Computed values

| Compound | Case | Method | Newly formed Ge–H bond distance in the product state [angstrom] |
|---|---|---|---|
| (111)-oriented germanium in which every top surface atom carries one H atom | etch step (*Ge)GeH2F → *GeH + GeHF(g) (GeHF leaving), supercell cross-section 1.25 nm² | r2SCAN+rVV10 | 1.54 |